TiTlS$_{2}$ [P6$_{3}$/mmc, No. 194] was studied in r2SCAN, where its E$_{f}$ equals -1.2 eV per atom.
Sn$_{2}$Ag$_{2}$Te$_{3}$(2 1 $\bar{1}$) [P2$_{1}$/c, No. 14] was studied in r2SCAN+rVV10, where its IP equals 4.8 eV.
Al$_{2}$GeO$_{5}$ [Imm2, No. 44] was studied in r2SCAN, where its E$_{f}$ equals -2.7 eV per atom.
Within r2SCAN+U, MoF$_{3}$ [R32, No. 155] is found to have a theoretical band gap E$_{g}$ of 4.6 eV.